r2SCAN gives monoclinic Pr(SO₄)(OH) (P2₁/c) a stiffness coefficient c11 of 145 GPa, a stiffness coefficient c12 of 43.1 GPa, a stiffness coefficient c13 of 77.3 GPa, a stiffness coefficient c22 of 156 GPa, a stiffness coefficient c23 of 62.9 GPa and a stiffness coefficient c33 of 107 GPa.
r2SCAN gives orthorhombic Zr₂Co₂Cu (Immm) a stiffness coefficient c44 of 21.1 GPa, a stiffness coefficient c55 of 47.0 GPa and a stiffness coefficient c66 of 49.4 GPa.
r2SCAN+U gives triclinic MnSnF₄ (P1̄) a stiffness coefficient c45 of -4.8 GPa, a stiffness coefficient c46 of -2.0 GPa and a stiffness coefficient c56 of -4.5 GPa.
r2SCAN predicts that TiTa6Nb2 (P-3m1) has a stiffness coefficient c11 of 249 GPa, a stiffness coefficient c12 of 159 GPa, a stiffness coefficient c13 of 147 GPa, a stiffness coefficient c33 of 263 GPa, a stiffness coefficient c44 of 52.3 GPa and a stiffness coefficient c14 of -5.1 GPa.
r2SCAN gives tetragonal Zr₃S (I4̄) a stiffness coefficient c11 of 193 GPa, a stiffness coefficient c12 of 86.8 GPa, a stiffness coefficient c13 of 75.7 GPa, a stiffness coefficient c33 of 225 GPa, a stiffness coefficient c44 of 50.0 GPa and a stiffness coefficient c66 of 67.0 GPa.
r2SCAN+U gives monoclinic FeV₂O₆ (C2/m) a stiffness coefficient c11 of 125 GPa, a stiffness coefficient c12 of 76.0 GPa, a stiffness coefficient c13 of 28.8 GPa, a stiffness coefficient c22 of 227 GPa, a stiffness coefficient c23 of 65.4 GPa and a stiffness coefficient c33 of 89.2 GPa.
r2SCAN gives rhombohedral NiAu₄Sn₁₀ (R3̄m) (remark: elastically unstable) a stiffness coefficient c11 of 94.1 GPa, a stiffness coefficient c12 of 70.0 GPa, a stiffness coefficient c13 of 66.9 GPa, a stiffness coefficient c33 of 96.3 GPa, a stiffness coefficient c44 of 6.7 GPa and a stiffness coefficient c14 of 11.2 GPa.
r2SCAN+rVV10 predicts that triclinic PaBr₁₁ (P1̄) has a stiffness coefficient c11 of 17.3 GPa, a stiffness coefficient c12 of 10.0 GPa, a stiffness coefficient c13 of 10.6 GPa, a stiffness coefficient c22 of 15.9 GPa, a stiffness coefficient c23 of 7.0 GPa and a stiffness coefficient c33 of 18.5 GPa.
r2SCAN predicts that Zr2Zn3In (Fmmm) has a stiffness coefficient c44 of 76.9 GPa, a stiffness coefficient c55 of 81.4 GPa and a stiffness coefficient c66 of 77.3 GPa.
r2SCAN predicts that tetragonal La₂MoC₂ (P4₂/mnm) has a stiffness coefficient c11 of 218 GPa, a stiffness coefficient c12 of 64.3 GPa, a stiffness coefficient c13 of 75.7 GPa, a stiffness coefficient c33 of 162 GPa, a stiffness coefficient c44 of 51.0 GPa and a stiffness coefficient c66 of 70.2 GPa.
r2SCAN+rVV10 gives monoclinic Sn₅Se₄ (P2₁/c) a stiffness coefficient c44 of 16.2 GPa, a stiffness coefficient c55 of 7.8 GPa, a stiffness coefficient c66 of 17.3 GPa, a stiffness coefficient c15 of 10.2 GPa, a stiffness coefficient c25 of 2.1 GPa and a stiffness coefficient c35 of -4.1 GPa.
r2SCAN+U predicts that double perovskite Sm₂CoMnO₆ has a stiffness coefficient c11 of 285 GPa, a stiffness coefficient c12 of 145 GPa, a stiffness coefficient c13 of 132 GPa, a stiffness coefficient c22 of 245 GPa, a stiffness coefficient c23 of 135 GPa and a stiffness coefficient c33 of 301 GPa.